Simulation summary

cubic Cu₇Sn (space group Fm3̄m) | WC | density of electronic states g(E) within roughly 0.2 eV on either side of the Fermi level 0.303 states/eV per atom
tetragonal La₂RhPt₃Si₄ (space group P4̄m2) | BEEF-vdW (remark: doubtful) | density of electronic states g(E) within roughly 0.2 eV on either side of the Fermi level 0.577 states/eV per atom
Ir3Si2 (space group P-3m1), -1% biaxial strain in the (0001) plane | vdW-DF3-opt1 | density of electronic states g(E) within roughly 0.2 eV on either side of the Fermi level 0.210 states/eV per atom | strain energy per atom 2.927 meV atom⁻¹ | direction-averaged in-plane stress σip (positive for tension) -3.217 GPa
hexagonal Hf₆AlGa (space group P6̄m2) | DFT-LDA | density of electronic states g(E) within roughly 0.2 eV on either side of the Fermi level 0.797 states/eV per atom